DFT results

DFT (PBEsol) run on LiZnAsO₄ (I4̄, #82) finished: c13 = 53.87 GPa, c33 = 74.33 GPa, c44 = 34.98 GPa, polycrystalline Poisson's ratio ν (Hill average) = 0.336, polycrystalline longitudinal sound velocity = 4.716 km s⁻¹, transverse acoustic velocity vT in polycrystalline form = 2.345 km s⁻¹
DFT (PBEsol) run on CaPtH2 (R-3m) finished: c13 = 43.98 GPa, c33 = 83.43 GPa, c44 = 16.68 GPa, polycrystalline Poisson's ratio ν (Hill average) = 0.356, polycrystalline longitudinal sound velocity = 3.289 km s⁻¹, transverse acoustic velocity vT in polycrystalline form = 1.553 km s⁻¹
DFT (PBEsol) run on NaIrS₂ (P6₃/mmc, #194) finished: c13 = 45.29 GPa, c33 = 83.68 GPa, c44 = 10.19 GPa, polycrystalline Poisson's ratio ν (Hill average) = 0.347
DFT (PBEsol) run on AgCu₂GaO₄ (I4̄2m, #121) finished: c13 = 109.8 GPa, c33 = 98.70 GPa, c44 = 18.13 GPa, maximum atom-resolved spin moment = 0.579 Bohr magnetons, polycrystalline Poisson's ratio ν (Hill average) = 0.399, polycrystalline longitudinal sound velocity = 4.865 km s⁻¹